Computed values

Fr₂AgBiBr₃Cl₃ (space group Fmm2, no. 42) | DFT-PBEsol (remark: doubtful: the cell and its end members may not have kept one structure) | E_mix (ref. Fr₂AgBiCl₆ and Fr₂AgBiBr₆, both Fm-3m) 4.323 meV atom⁻¹